Computed values

| Crystal | Case | Functional | Calculated min. direct gap [eV] |
|---|---|---|---|
| Ca₂In₂S₅ | two-dimensional (2D) nanosheet | GW (G0W0@r2SCAN) | 2.694 |